First-principles data

At the HSE level, Ca3Sn2PbTe6 (#12) shows a formation energy from the elements of -1.09 eV atom⁻¹.
At the r²SCAN level, A15 Ti3Pd shows a formation energy from the elements of -0.35 eV atom⁻¹.
At the DFT-LDA level, MnFeAgAl3 (#139) (remark: doubtful: it includes the strain energy of another functional's geometry) shows a formation energy from the elements of -0.25 eV atom⁻¹.
At the rev-vdW-DF2 level, HfAu5 (#189) shows a formation energy from the elements of -0.33 eV atom⁻¹.
According to PET-OMat-S (machine-learned potential), Na2H2I3Br (#42) has a formation energy from the elements of -0.76 eV atom⁻¹.
According to mBEEF, Ti3Se (#167) has a formation energy from the elements of -0.21 eV atom⁻¹.
At the DFT-LDA level, CsYIn2I4Br2 (#1) shows a formation energy from the elements of -1.47 eV atom⁻¹.
At the r²SCAN level, NbPdGe (#139) shows a formation energy from the elements of -0.44 eV atom⁻¹.
At the r²SCAN+SOC level, Sc4As3Se (#65) shows a formation energy from the elements of -1.72 eV atom⁻¹.
At the optB88-vdW level, SrMg2Cu2 (I4/mmm) shows a formation energy from the elements of -0.15 eV atom⁻¹.
According to GGA-PBEsol, In3B3As4Sb2 (#156) has a formation energy from the elements of 0.35 eV atom⁻¹.
At the DFT-LDA level, SrGe2Br6 (#12) (remark: doubtful: it includes the strain energy of another functional's geometry) shows a formation energy from the elements of -1.35 eV atom⁻¹.
At the GGA-PBEsol level, GaAl4P2N3 (#5) shows a formation energy from the elements of -0.83 eV atom⁻¹.
At the r²SCAN+D3(BJ)-ATM level, CsAgBr2 (P4/nmm) shows a formation energy from the elements of -1.40 eV atom⁻¹.
At the AM05 level, SrCaNi2Zn (#44) shows a formation energy from the elements of -0.07 eV atom⁻¹.
According to r²SCAN+rVV10, Ti2VAlC2 (#156) (remark: doubtful: it includes the strain energy of another functional's geometry) has a formation energy from the elements of -0.82 eV atom⁻¹.
In experiments on MgTiO3 (trigonal, R-3), the formation enthalpy is -1572.6 kJ/mol (298 K). At the revTPSS level, LiNbO3-type MgTiO3 (remark: doubtful: it includes the strain energy of another functional's geometry) shows a formation energy from the elements of -2.97 eV atom⁻¹.
At the GGA-PBEsol level, Cs2SrZn2Se4 (#12) shows a formation energy from the elements of -1.20 eV atom⁻¹.
According to GGA-PBEsol, K4CdAsP (#160) has a formation energy from the elements of -0.36 eV atom⁻¹.
According to PET-OMat-S+D3(BJ) (machine-learned potential), CsBaSb (#129) has a formation energy from the elements of -0.73 eV atom⁻¹.
At the PET-MAD-S 1.6 (machine-learned potential) level, CsMgBeCl5 (#1) shows a formation energy from the elements of -2.01 eV atom⁻¹.
At the r²SCAN+SOC level, Hf2Ti2CN (#65) shows a formation energy from the elements of -1.08 eV atom⁻¹.
According to optB88-vdW, Rh2MgIn (#123) has a formation energy from the elements of -0.50 eV atom⁻¹.
At the TM level, Cd2HgBe2Se5 (#160) shows a formation energy from the elements of -0.42 eV atom⁻¹.